Computed values

Task: estimate the harmonic transition-state theory on optB88-vdW//rev-vdW-DF2 result for SiBr2Cl2* → SiBr2Cl* + Cl* on Si-terminated ZrSi2(021) (c < a < b) (remark: the same calculation in rev-vdW-DF2 missed its lab check on barriers; DFT didn't follow the whole path).
Answer: log10 k_fwd (s⁻¹) at 200 °C 10.1, log10 k_fwd (s⁻¹) at 300 °C 10.5, log10 k_fwd (s⁻¹) at 400 °C 10.8, log10 of the site-normalized backward rate constant in s⁻¹ at unit coverages, 300 °C -3.8 and log₁₀ of the surface reaction probability per collision from the gas phase at 300 °C -1.8

Q: What does harmonic transition-state theory on r2SCAN+rVV10//rev-vdW-DF2 give for the reaction SiHCl3* → SiCl3* + H* on Si-terminated NbSi2(10-12) precovered with 9.1 Cl per nm² (1.53 nm² cell) (remark: the same calculation in rev-vdW-DF2 missed its lab check on clean surfaces' barriers; the layer has a lower arrangement that the search missed; the surface itself rearranges; counts from the reactant's rearranged layer; the top may be too high, as its layer is in a higher form than the reactant's; the search may have missed a lower arrangement of the layer; may include a further rebuilding of the surface; may be too fast, as any rise to the separated fragments isn't counted)?
A: The decadic logarithm of the reactive sticking coefficient at 300 °C in the absence of blocking by the layer is -16.8.

Task: estimate the LAK on r2SCAN geometries result for heavily Nb-doped In2O3 (Ia-3) with 1.56% substitution on the In sublattice (4.8×10²⁰ cm⁻³) (charge-neutral periodic doping, site bonded to 6 oxygen atoms, cell fixed to the undoped r2SCAN lattice, dopant site symmetry 2, no spin-orbit interaction) (remark: not checked against measurements).
Answer: number of free electrons donated by each dopant atom 2

Task: estimate the rev-vdW-DF2//r2SCAN+rVV10 result for the reaction O(surface) + Cl2(g) → 2 Cl(surface) + 1/2 O2(g) on low-quartz SiO2(0001), initially bare with surface Si-O-Si linkages, after 1.4 O per square nanometer are each substituted with 2 Cl (A = 1.44 nm² per surface cell) (remark: not checked against measurements; a rebuilt layer, which a real surface needn't reach).
Answer: cumulative average reaction energy up to this coverage, starting from zero 0.65 eV

Task: estimate the HSE06 ΔSCF on r2SCAN+rVV10 geometries result for a surface O atom (bonded to 2 Zr, and to Hf of the adsorbate; 0.7 Å below the adsorbate-free surface's top heavy atom; one of 2 alike) beside the adsorbed product of the step O-H* + Hf(NMe2)4 → O-Hf(NMe2)3* + HNMe2 on hydroxylated monoclinic ZrO2(001), with 7.5 bridging OH per nm² (coverage 0.93 per nm²) (remark: its lab check passed, but had no case like this; the product may have lower forms).
Answer: O 1s BE (vs. E_vac of the adsorbate-free surface, one-point calibration to experiment) 534.65 eV and O 1s CLS relative to the substrate component -0.40 eV

Q: What does r²SCAN give for an O atom (bonded to 3 In and 1 Ga at 1.83 to 2.45 Å) in a-In-Ga-O (cation ratio In:Ga = 2:1) (non-defective cell, melt-quench realization 7) (remark: such values missed their lab check; a learned potential made the glass)?
A: The C_Q(¹⁷O) is 2.82 MHz and the quadrupolar asymmetry is 0.67.

Q: What does r2SCAN on r2SCAN+rVV10 geometries give for a Ti atom (in C4H12N2Ti; bonded to 2 N, and to 3 W of the surface) of the adsorbed product of the step Ti(NMe2)3* → Ti(NMe2)2* + NMe2* (earlier: Ti(NMe2)4 dissociates at its bond to NMe2) on bare (110)-oriented tungsten surface (at a coverage of 0.88/nm²) (remark: the product may have lower forms)?
A: The ground-state q_Bader(Ti) is 1.46 e, the final-state Bader charge of Ti, including the core-hole charge is 1.05 e and the extra electrons in the adsorbate's Bader volumes with the core hole relative to the ground state (overestimate of charge transfer) is 1.26.

Task: estimate the PBE0-D3(BJ)/SMD//B3LYP-D4 result for the oxidative attack of H2O2 on the Si–Si bond of Si(SiH3)F2–SiH3 (a cluster representing silicon) in water (multistep oxidation in 1 M etchant with 6 extra explicit solvent waters) (remark: this method missed its lab check; the change with temperature is unreliable).
Answer: per-bond log10 TST rate (rate in s⁻¹) for 1 M etchant at T = 80 °C 3.9

Task: estimate the ωB97M-V/SMD//B3LYP-D4 result for the aqueous cleavage of the Si-As bond of SiH2(OH)-AsH2 (a cluster model of arsenic-doped silicon) by F⁻ with NH4⁺ (microsolvated by 3 additional H2O, c(preassociated etchant) = 1 mol/L, associative path) (remark: this method missed its lab check).
Answer: electronic energy change from the isolated reactants to the product complex -93.7 kJ mol⁻¹

Q: What does PBEsol on rescaled r2SCAN geometries give for a free-standing (110) nanofilm (thickness 0.99 nm) of copper dialuminide [I4/mcm, No. 140] (9 atomic planes, both surfaces truncated at the Al plane 1.35 Å above the next Al plane, ordered array of 4.9 Cl adatoms per nm² on the upper surface) (remark: not checked against measurements)?
A: The chlorine adsorption energy ΔE_ads per adatom (referenced to ½ Cl2, negative if favorable, without zero-point correction) is -2.44 eV.

Q: What does LC-ωPBE-D3(BJ)/SMD//B3LYP-D4 with no outer waters give for the aqueous half-reaction [TiF(OH)(H2O)4]²⁺ + H⁺ + e⁻ ⇌ [TiF(H2O)5]²⁺ (remark: the same calculation in ωB97M-V/SMD missed its lab check; the method's mean absolute error on like measurements is 0.44 V)?
A: The E°_red (vs. SHE) is 0.80 V.

Q: What does rev-vdW-DF2 + harmonic transition-state theory give for P diffusion into the Si-terminated Mo3Si(110) surface (P at 1.5 at./nm², from its strongest binding site on the surface to its strongest within 2.15 Å below it) (remark: not checked against measurements; the saddle leads to a state with a displaced host atom)?
A: The lg(k/s⁻¹) at 200 °C is -19.4, the lg(k/s⁻¹) at 300 °C is -13.9 and the lg(k/s⁻¹) at 400 °C is -10.0.

Q: What does DD-r2SCAN give for the magnesium–silicon complex (Mg_{Si}–Si_{C}) in 4H-carborundum (Si at the h site, C at the k site, total moment 1 μB for q = +1 and 0 μB for q = 0, metastable geometry for q = 0) (remark: it has rearranged away from the named sites; one charge is never the lowest (negative U); such values missed their lab check)?
A: The E_rel (q = +1, from the q = 0 geometry) is 0.50 eV, the mean number of phonons emitted (Huang–Rhys factor) on relaxing in charge state +1 from the charge 0 geometry is 19, the effective phonon energy ħΩ in charge state +1, along the +1/0 configuration coordinate is 23 meV, the E_rel (q = 0, from the q = +1 geometry) is 0.76 eV, the mean number of phonons emitted (Huang–Rhys factor) on relaxing in charge state 0 from the charge +1 geometry is 29 and the effective phonon energy ħΩ in charge state 0, along the +1/0 configuration coordinate is 24 meV.

Q: What does transition-state theory on r2SCAN+rVV10 give for the reaction Ge-Se + HCl → Ge-Cl + H-Se of one molecule with one Ge-Se bond in GeSe2 with an amorphous structure (one bond selected for low E_product, r = 2.4 Å, θ(Ge–Se–Ge) = 79°, nearest neighbors of attacked Ge: 4 Se, of leaving Se: 2 Ge) (remark: not checked against measurements; a learned potential made the glass; the highest of 3 saddles; no tunnelling or back reaction)?
A: The log10 of the pre-exponential factor in s⁻¹ at 25 °C, including the zero-point contribution is 12.5, the log10 of the reaction rate constant k in s⁻¹ at 400 °C, starting from the molecular precursor state beside the bond is 5.8, the log10 of the reaction rate per bond in s⁻¹ at 400 °C, in equilibrium with the gas at 1 bar is 2.6, the log10 of the pre-exponential factor in s⁻¹ at 400 °C, including the zero-point contribution is 12.2, the log10 of the reaction rate constant k in s⁻¹ at 900 °C, starting from the molecular precursor state beside the bond is 8.5 and the log10 of the reaction rate per bond in s⁻¹ at 900 °C, in equilibrium with the gas at 1 bar is 4.2.

Task: estimate the ωB97M-V/C-PCM//B3LYP-D4 result for Zr-O bond breaking by H3PO4(aq) in ZrO2 modeled as a Zr(OH)F2-OZr(OH)3 cluster (3 additional explicit H₂O, etchant at 1 mol L⁻¹, path starting with binding of the new group at the metal center) (remark: this method missed its lab check; the change with temperature is unreliable; the metal has fewer neighbors than in many solids, so may react far more easily than its film; the metal may hold too few waters; ωB97M-V's barriers on metals are below measured ones; forms with a further bridge, which can be much lower, were left out).
Answer: per-bond log10 TST rate (rate in s⁻¹) for 1 M etchant at T = 80 °C 4.1 and per-bond log10 TST rate (rate in s⁻¹) for 1 M etchant at T = 160 °C 5.4

Q: What does RPBE give for diffusion of the pair of substitutional F and a vacancy on N sites along the Σ5 (310)[001] symmetric tilt grain boundary in rock-salt TiN (remark: not checked against measurements)?
A: The diffusion barrier along [001] is 2.88 eV, the diffusion barrier along [1-30] is 2.39 eV, the minimum migration barrier over directions, relative to the bulk value is -0.23 eV and the migration barrier in the easiest direction minus the bulk's, plus the segregation energy is -1.98 eV.